Simulation summary

tetragonal Hf2W2SiH5 (#129) (metal: Li, role: anode, start: crystal) was studied in r²SCAN, where its capacity for Li down to 0.05 V equals 177 mAh/g and its change of volume with Li down to 0.05 V equals 72 %.